The point defect N_{i} in cubic In2O3 (charge +2, spin 1/2, about C1 symmetry) was studied in DD-PBE0 on HSE06 geometries, where its N↑ − N↓ summed over all In atoms equals 0.02 electrons, its N↑ − N↓ summed over all N atoms equals 0.64 electrons and its N↑ − N↓ summed over all O atoms equals 0.34 electrons.